{"formula": "CoMnScSi₂", "sg": "P4/nmm, No. 129", "case": "(001) surface", "xc": "r²SCAN", "surface energy σ [J m⁻²]": 1.9}
{"formula": "O₂₀VZr₉", "sg": "P1, No. 1", "xc": "HSE", "net spin moment [μB/atom]": 0.0}
{"formula": "NiP₂Zn", "sg": "Cmcm, No. 63", "xc": "the RPA on the bulk modulus (on r2SCAN's orbitals)", "bulk modulus K calculated within the RPA [GPa]": 86}
{"formula": "RbAuIn2", "sg": "Cmcm", "xc": "r2SCAN+rVV10", "bulk modulus B_0 [GPa]": 23}
{"formula": "Ca₂MgMn₂O₂P₂", "sg": "I4/mmm, No. 139", "case": "(105) surface", "xc": "r²SCAN", "remark": "perhaps lowered by a distortion", "surface energy σ [J m⁻²]": 1.2}
{"formula": "BBeHMnO₅", "sg": "P2₁/c, No. 14", "xc": "a learned potential, on a structure that the potential relaxed and DFT didn't", "volume of the MLFF-optimized structure without DFT optimization [Å^3/atom]": 7.61, "energy of formation ΔE_f from a machine-learned interatomic potential at the geometry optimized with that potential rather than DFT [eV per atom]": -2.208, "MLIP energy above competing phases (MLIP-relaxed structure, no DFT relaxation) [meV/atom]": 69}
{"formula": "Ag₃O₂Zn", "sg": "P-4m2, No. 115", "xc": "r²SCAN", "ρ [g/cm3]": 7.98, "decomposition energy ΔE_d (compound minus competing phases) [meV/atom]": 109, "energy of cohesion [eV per atom]": 3.15, "electronic density of states at the Fermi level N(E_F) [per eV per atom]": 0.53}
{"formula": "GaPtSi₂", "sg": "P-1, No. 2", "xc": "r²SCAN", "volume [Å^3/atom]": 17}
{"formula": "inverse spinel FeGa₂O₄", "sg": "Imma, No. 74", "xc": "r2SCAN+U", "ρ [g/cm3]": 5.90}
{"formula": "BBiNi", "sg": "C2/c, No. 15", "xc": "r2SCAN+rVV10", "theoretical band gap E_g [eV]": 0.0}
{"formula": "CuMoS₆Te₂", "sg": "P1, No. 1", "xc": "r2SCAN+rVV10", "volume [Å^3/atom]": 24}
{"formula": "FeIrV₂", "sg": "P4/nmm, No. 129", "xc": "r²SCAN", "ρ [g/cm3]": 11.06, "decomposition energy ΔE_d (compound minus competing phases) [meV/atom]": 109, "energy of cohesion [eV per atom]": 5.61, "electronic density of states at the Fermi level N(E_F) [per eV per atom]": 0.84}
{"formula": "At₅GaMg", "sg": "C2/m, No. 12", "xc": "r2SCAN+rVV10", "theoretical band gap E_g [eV]": 1.1}
{"formula": "BBeH₅", "sg": "C222₁, No. 20", "xc": "r²SCAN", "volume [Å^3/atom]": 10}
{"formula": "Cu₂InNi", "sg": "P3m1, No. 156", "xc": "r²SCAN", "net spin moment [μB/atom]": 0.0}
{"formula": "Ac₅Ge₈", "sg": "Fdd2, No. 43", "xc": "HSE", "formation energy [eV per atom]": -0.8}